DFT results

When monoclinic gallium aluminum arsenide GaAlAs2 in Cm, no. 8 (Cm ordering) is calculated with DFT (PBEsol) (remark: doubtful: it includes the strain energy of another functional's geometry), the total-energy difference E − E(ordered P1) is -0.838 meV per atom.